| crystal | space group | case | functional | remark | result |
|---|---|---|---|---|---|
| a free-standing (101) film of 12 cation layers cut from monoclinic (P21/c) ZrO2 | - | bare | r2SCAN+rVV10 | not checked against measurements | surface stress along the cell's 5.23 Å edge (positive if tensile) 1.43 N/m; surface stress perpendicular to the cell's 5.23 Å edge (positive if tensile) -0.59 N/m; magnitude of the shear surface stress along the cell's 5.23 Å edge 0.01 N/m |
| O-site F in amorphous In-Zn mixed oxide ([In]:[Zn] = 5:1) | - | site-averaged | DD-PBE0 | a learned potential made the glass; not checked against measurements; the sites that gave a value needn't be typical | reaction energy of filling the O vacancy (negative if favourable) (from ½F2, charge +2 when empty and +1 when filled, Fermi level at the conduction band minimum) -4.18 eV; reaction energy of filling the O vacancy (negative if favourable) (from ½F2, charge 0 when empty and +1 when filled, Fermi level at the conduction band minimum) -4.78 eV |
| the gas-phase dissociation Ge(iPr)Cl3 → Ge(iPr)Cl2 + Cl | - | - | r2SCAN-D4//ωB97X-D3(BJ) | not checked against measurements | bond dissociation energy at 0 K 3.93 eV |
| Au(111) with 0.9 Cl per nm² on its terrace | - | etch step *AuCl2 + *Cl → AuCl3(g) (the Au is an adatom, and takes Cl from the terrace), 1.16 nm² cell | rev-vdW-DF2//r2SCAN+rVV10 | not checked against measurements | reaction energy (to the separated products) 3.40 eV; reaction energy (to the adsorbed product in its lowest form found) 0.47 eV; desorption energy of the gaseous product (from its lowest adsorbed form found) 2.94 eV |
| the reaction Al(CH3)2ClI* → Al(CH3)2I* + Cl* on Al-terminated θ-CuAl2(001) | - | - | rev-vdW-DF2 | a lower path, on which other bonds change too, may exist | Al-Cl distance in the transition state (breaking bond) 2.69 Å; magnitude of the transition state's imaginary frequency (rigid slab) 90 cm-1; net Bader charge on the adsorbate in the transition state -1.02 e; zero-point correction to the forward barrier -0.02 eV |
| methylated amorphous SiO2 as a model for SiOCH, with 2.8 Si–CH3 nm⁻² and 1.4 OH nm⁻² | - | RuO4 adsorbed on a full inhibitor layer of bis(dimethylamino)dimethylsilane (bound by SiMe2(NMe2)2 + H* → SiC4H12N* + C2H7N; 0.7 per nm²), surface cell area 1.45 nm² | rev-vdW-DF2//r2SCAN+rVV10 | not checked against measurements; one patch of a glass that a learned potential made; the slab may have a lower form | molecular adsorption energy (negative if bound) -0.40 eV |
| the reaction Ta(HN(CH3)2)(NH)* → Ta(NH)* + HN(CH3)2* on N-terminated ε-TaN(10-11) | - | - | r2SCAN+rVV10//rev-vdW-DF2 | this method puts whole depositions too far uphill | reaction energy (each species adsorbed separately) -0.18 eV |
| organosilicate glass (SiCOH) with 25% of its bridges as Si-CH2-Si (Si32C16O48H32 model) | - | one Ar atom, site of lowest insertion energy in one supercell, nearest atom of the unperturbed glass 2.8 Å from its center, tightest contact Ar–H 2.83 Å, thermal motion neglected | r2SCAN+rVV10 | the glass is a bond-switching model | harmonic wavenumber of the guest with the glass held still (highest mode) 40 cm-1; harmonic wavenumber of the guest with the glass held still (2nd highest mode) 20 cm-1 |
| BN | F-43m | Sn on N's site at the intrinsic stacking fault on (111), charge -1 | HSE06 on r2SCAN geometries | not checked against measurements | segregation energy (on the site nearest the fault plane, negative if bound, from the side of the polar fault on which the guest's energy is lower) -0.410 eV |
| uncharged aqueous species [CeF4(H2O)4] | - | dodecahedral geometry, singlet state | B3LYP-D4/C-PCM with no outer waters | - | shortest bond length from Ce to F 2.135 Å; longest bond length from Ce to F 2.140 Å; shortest bond length from Ce to water 2.613 Å; longest bond length from Ce to water 2.635 Å |
| one-monolayer-thick SnS nanosheet adopting the SnS structure type | - | at +2% strain along the zigzag axis with the other axis held, uniform polarization reversal at fixed lattice, s is the path length over all atoms | r2SCAN+rVV10 | not checked against measurements | energy relative to the start at s = 0.15 Å 26.8 meV per 4-atom cell; energy relative to the start at s = 0.31 Å 72.4 meV per 4-atom cell; energy relative to the start at s = 0.49 Å 93.2 meV per 4-atom cell; energy relative to the start at s = 0.62 Å 85.3 meV per 4-atom cell; energy relative to the start at s = 0.79 Å 74.5 meV per 4-atom cell |
| vacuum-separated HfO2 (100) slab containing 6 cation planes and constructed from the cubic structure (space group Fm-3m) | - | bare slab, symmetry preserved | HSE06 on r2SCAN+rVV10 geometries | this method missed its lab check; keeps its phase only while its symmetry is held; the k-mesh can miss a band edge | ionisation energy (from the bulk band edge, mean of both faces) 8.86 eV |
| surface reaction MoBr2_ads → MoBr_ads + Br_ads on single-crystal Mo(111) | - | - | harmonic transition-state theory on RPBE//rev-vdW-DF2 | the saddle is mainly another motion than the bond's breaking | log10 of the forward rate constant in s⁻¹ (200 °C) 8.5; log10 of the forward rate constant in s⁻¹ (300 °C) 9.2; log10 of the forward rate constant in s⁻¹ (400 °C) 9.7; log10 of the backward rate constant in s⁻¹ (300 °C, per site at unit coverages) 8.0 |
| aluminum nitride | - | phosphorus atom occupying an aluminum lattice site, charge -3, spin 1/2, about C1 symmetry, nucleus: N with 3 Al at 1.79 to 1.80 Å, 2.65 Å from the atom with the most spin | r2SCAN on HSE06 geometries | this charge is never the stable one | quadrupole coupling eQVzz/h of ¹⁴N 0.18 MHz; net spin on the atom (in its Voronoi cell) 0.144 electrons |
| stepped Ir(211) with one top-plane Ir atom replaced by Cl | - | structural relaxation displaces chlorine from the site | rev-vdW-DF2 | - | height of Cl above the clean surface's top atoms 1.49 Å; displacement of Cl from the lattice site 2.28 Å; distance from Cl to the nearest Ir 2.35 Å; Bader charge of Cl -0.33 e; largest displacement of a host atom 0.12 Å |
| low-density amorphous structure of InGaZnO4 at 5.24 grams per cubic centimetre | - | In atom (bonded to 6 O at 2.06 to 2.24 Å), undefected host, quenched structure no. 6 | r²SCAN | such values missed their lab check, which had only other elements; a learned potential made the glass | quadrupole coupling C_Q of ¹¹⁵In -75 MHz; field-gradient asymmetry η 0.77 |
| interstitial B at the Si-terminated CoSi2(111) ∥ Ta-terminated WC-prototype TaN(0001) coincidence interface | - | 0.86 nm² of interface per solute atom, surface cell ratio 7:12, relative rotation 10.9°, residual TaN strain -2.2% / -2.2% | RPBE | the same calculation in r2SCAN missed its lab check; an idealized interface, with no sites tried inside the TaN; the conductor would break within itself first | Rice-Wang change in the work of separation per solute atom (negative if embrittling) (solute on the CoSi2 fracture surface) 0.84 eV |
| clean Si(001)-2×1 with one Sb atom at the nearest top-layer site of the same type, not bonded to the site | - | reaction Si2H6(g) → Si2H5* + H* (dissociative adsorption) at the two atoms of one dimer (bare Si and bare Si), 2.36 nm² supercell | r2SCAN+rVV10 | this method missed its lab check on barriers | activation barrier (from the adsorbed state) 0.16 eV; transition-state energy (relative to the separated reactants) -0.43 eV; reverse barrier 2.18 eV; overall barrier (largest rise from any state to a later one) 0.16 eV |
| silicon-doped wurtzite ZnO (4.17% of the cation sites) with 4.17% compensating cation vacancies | - | unstressed, disorder represented by a single Zn44Si2O48 quasirandom cell | HSE06 | not checked against measurements | electromechanical coupling kt² 6.4 % |
| diamond cubic Si | Fd-3m | In on Si's site next to interstitial O, charge +1, Cs symmetry, local vibrational mode: the 2nd highest of 2, mainly a stretch of Si-O | RPBE at r2SCAN's lattice | the structure may be metastable in r2SCAN | harmonic wavenumber (64-site cell, one k-point) 591 cm-1 |
| unsaturated Si bond on an Si atom bonded to one Ge, one O and one Si near the interface of HfO2/SiO2 on Si0.75Ge0.25(001) with the in-plane lattice constant of Si | - | 0.6 Å into the Si0.75Ge0.25 from interface 1, the upper (001) face of Si0.75Ge0.25 against SiO2, total charge 0, reaction: Si-F + H2O → Si-OH + HF | HSE06 | one path at one site in one model; more than one step, with one saddle converged; not checked against measurements | energy of the transition state relative to the neutral passivated site alone and H2O in the gas 1.79 eV |
| rutile germania | - | silver atom occupying a germanium lattice site, charge-state-specific ground-state geometry | r²SCAN | not checked against measurements | relaxation volume (charge -1, Fermi level at the valence band top) 10.2 Å³; relaxation volume (charge -1, Fermi level at the conduction band bottom) 1.9 Å³ |
| 4H-SiC(0001), with one H on each top Si atom, after replacing 12.2 H per nm² by F | - | removal of one surface atom as SiF4(g), 0.98 nm² supercell | r2SCAN+rVV10 | not checked against measurements; a rebuilt layer, which a real surface needn't reach; an upper bound; on the hexagonally stacked one of this polytype's two terraces | removal energy (at the easiest site found, with any ligands taken from the surface) 9.41 eV |
| an N dangling bond (backed by three Ga) near the interface of Si3N4 on the polar faces of GaN | - | 0.8 Å into the GaN from interface 2, the N face, (000-1), of GaN against Si3N4, total charge 0, reaction: N-H → bare N + H on a nearby anion | RPBE + transition-state theory with a kT/h prefactor | one path at one site in one model; not checked against measurements | log10 of the zero-point-corrected forward rate per second (at 125 °C) 8.0; log10 of the zero-point-corrected forward rate per second (at 400 °C) 10.2; log10 of the zero-point-corrected reverse rate per second (at 125 °C) 9.3; log10 of the zero-point-corrected reverse rate per second (at 400 °C) 11.0 |
| dissociative ionization of gas-phase AlH3(C2H4) by electron impact to give AlH2(C2H4)⁺ + H + 2e⁻ | - | - | CCSD(T)//ωB97X-D3(BJ) | not checked against measurements | thermochemical threshold energy at 0 K 9.68 eV |
| dangling bond of C3≡Si• type near the Al2O3/4H-SiC(0001) interface | - | 0.8 Å into the 4H-SiC from interface 1, the Si face, (0001), of 4H-SiC against Al2O3, total charge +1, reaction: Si-H + H in a bond of the channel → bare Si + H2 | HSE06 | one path at one site in one model; an end point may not be fully relaxed; more than one step, with one saddle converged; this method missed its lab check | forward barrier 0.07 eV |
| the gas-phase dissociative electron attachment e⁻ + Mo(OMe)4 → Mo(OMe)3 + OCH3⁻ | - | - | r2SCAN-D4//ωB97X-D3(BJ) | not checked against measurements; a ground state's spin is unsure | thermochemical threshold energy at 0 K 1.73 eV |
| the reaction O2* → 2 O* on Ru(0001) precovered with 2.9 C2H5 per nm² | - | 1.02 nm² cell | RPBE//rev-vdW-DF2 | an adsorbed state may be short-lived; it may split as it lands; the layer rearranges into a higher form than its reference, and a lower one may exist; the search may have missed a lower arrangement of the layer; no saddle, as the path falls straight to the products | energy of the proposed path's top above the adsorbed reactant 0.26 eV |
| Rh_3 on single-layer WS2 | - | most stable isomer lying flat on the surface | r2SCAN+rVV10 | - | shortest Rh-Rh distance within the cluster 2.95 Å; shortest distance to a surface S atom 2.21 Å; net Bader charge on the cluster 0.45 e; net Hirshfeld spin moment on the cluster 2.1 μB; adhesion energy against the free cluster frozen in this shape (positive if bound) 5.93 eV |
| monoclinic P21/c ZrO2 with 3.12% cation-site Mn doping and 1.56% of O sites vacant for charge compensation | - | unstressed, disorder represented by a single Zr31MnO63 quasirandom cell | r2SCAN+rVV10 | - | mean Born effective charge of Mn 2.43 e; mean Born effective charge of Zr 5.28 e; mean Born effective charge of O -2.63 e |
| atomic H adsorbed on Mo/N-terminated β-Mo2N(001) | - | - | rev-vdW-DF2 | this method missed its lab check | formation energy (against H2(g)) -0.47 eV |
| aqueous cleavage of the Si-O bond of Si(OH)2-O in the ring Si(OH)2O(SiH2O)4 (a cluster model of SiO2) by HF with H3O⁺ | - | 3 more waters included explicitly, 1 mol dm⁻³ etchant with its components already associated, proceeds associatively | ωB97M-V/SMD//B3LYP-D4 | this method missed its lab check | gas-phase electronic part of the Gibbs energy barrier at 25 °C -19.0 kJ/mol; continuum solvation part of the Gibbs energy barrier at 25 °C -0.6 kJ/mol; zero-point part of the Gibbs energy barrier at 25 °C 18.4 kJ/mol; thermal enthalpy part of the Gibbs energy barrier at 25 °C -3.2 kJ/mol; entropic (-TΔS) part of the Gibbs energy barrier at 25 °C 66.0 kJ/mol |